Calculated properties

Task: estimate the r2SCAN+rVV10//rev-vdW-DF2 result for SiH3CH3 adsorbed on Si-terminated CoSi2(111) precovered with 4.0 (Cp) per nm² (1.49 nm² cell) (remark: the same calculation in rev-vdW-DF2 missed its lab check on clean surfaces; the layer has a lower arrangement that the search missed; the clean surface's cell may differ in width).
Answer: adsorption energy difference from the bare surface (positive if weaker) -0.08 eV